Computed values

Formula  Symmetry  Theory  Remark  Energy of mixing from Na2LiRhH6 and Ag2LiRhH6 in the P-3m1 structure [meV/atom]
RhLiAgNaH6  P3m1  hybrid DFT (HSE06)  doubtful: it includes the strain energy of another functional's geometry  6.849